Computed values

Compound; Symmetry; System; Functional; Remark; Result; observed
4H-silicon carbide; -; -; GFN1-xTB (tight binding); -; direction-averaged hole mass m_h (harmonic mean) 1.051 mₑ; hole mass = 1 m_e (4H, 300 K)
HfSnS4; P-3m1; -; HISS+SOC; doubtful; direction-averaged hole mass m_h (harmonic mean) 2.804 mₑ; -
tin carbide; #156; -; r2SCAN+D3(BJ); -; direction-averaged hole mass m_h (harmonic mean) 0.242 mₑ; -
AlIn₃ScN₅; #160; -; r2SCAN+D3(BJ)-ATM; -; direction-averaged hole mass m_h (harmonic mean) 0.535 mₑ; -
LaCN₂Cl; #11; -; LDA; doubtful; direction-averaged hole mass m_h (harmonic mean) 0.854 mₑ; -
C6H4ClNO; P21; +2% biaxial strain in the (100) plane, other dimensions held; rev-vdW-DF2; doubtful; direction-averaged hole mass m_h (harmonic mean) 3.293 mₑ; -
Zn₃CdSe₃Te; #160; on the lattice of MgZn3Se3Te; r2SCAN; -; direction-averaged hole mass m_h (harmonic mean) 0.279 mₑ; -
GaAlSTeSe; P1; -; PBEsol+SOC; -; direction-averaged hole mass m_h (harmonic mean) 0.520 mₑ; -
Zn₇CdS₅Se₃; #156; -; HLE16; -; direction-averaged hole mass m_h (harmonic mean) 0.661 mₑ; -
C₄H₈N₂O₄; #12; +1.2% shear strain between [100] and [010]; r2SCAN+D3(BJ); doubtful; direction-averaged hole mass m_h (harmonic mean) 5.356 mₑ; -
SrMg4O5; C2/m; +4.5% biaxial strain in the (001) plane, other dimensions held; PBEsol; -; "direction-averaged hole mass m_h (harmonic mean) 0.831 mₑ; strain-induced change in total energy 37.59 meV/atom; half-trace of the in-plane stress tensor (compression negative) 11.01 GPa"; -
Pb6Se5Te; P-3m1; -; vdW-DF-cx; doubtful; direction-averaged hole mass m_h (harmonic mean) 0.127 mₑ; -